First-principles data

| Formula | Symmetry | Case | experimental value | Functional | Remark | Result |
|---|---|---|---|---|---|---|
| FeCoAu | Pmm2 | - | - | PBEsol | - | mean density of states in a window of roughly ±0.2 eV centred on E_F 0.932 states/eV per atom; spin polarization near the Fermi level -67.15 %; maximum local spin moment 2.814 μB |
| NiSe | P42/mmc | +1.5% uniaxial strain along [001] | - | LDA | doubtful: the average over energy may be far from the value at the Fermi level itself, and can even change the other way | mean density of states in a window of roughly ±0.2 eV centred on E_F 0.717 states/eV per atom |
| rhombohedral LiAu2PbSn2 | #160 | - | - | PBEsol | - | mean density of states in a window of roughly ±0.2 eV centred on E_F 0.477 states/eV per atom |
| Ag2CuSn | Pmm2 | +2% biaxial strain in the (001) plane | - | PBE | doubtful: the k-mesh, or the interpolation on it, may be too coarse | mean density of states in a window of roughly ±0.2 eV centred on E_F 0.262 states/eV per atom |
| rhombohedral TaW2N3 | #155 | +2% equibiaxial strain in (0001) | - | r2SCAN | - | mean density of states in a window of roughly ±0.2 eV centred on E_F 0.463 states/eV per atom; strain energy per atom 16.96 meV/atom; half-trace of the in-plane stress tensor (compression negative) 12.63 GPa |
| orthorhombic PdAuBi8 | #21 | - | - | LAK | - | mean density of states in a window of roughly ±0.2 eV centred on E_F 0.545 states/eV per atom |
| ThRu2Ge2 | I4/mmm | +1.6% uniaxial strain along [110] | - | rev-vdW-DF2 | - | mean density of states in a window of roughly ±0.2 eV centred on E_F 0.471 states/eV per atom |
| rocksalt mercury telluride | #225 | - | HgTe (F-43m): shear modulus = 14.6 GPa (290 K, Hill average from single-crystal stiffnesses), Young's modulus = 39.4 GPa (290 K, Hill average from single-crystal stiffnesses) | PBE | - | mean density of states in a window of roughly ±0.2 eV centred on E_F 0.619 states/eV per atom; ⟨v_F⟩ 7.494 10⁵ m/s; arithmetic mean of the Voigt and Reuss shear moduli 16.40 GPa; aggregate Young's modulus Y (VRH) 44.09 GPa; elastic modulus C11 75.16 GPa; elastic modulus C12 33.14 GPa |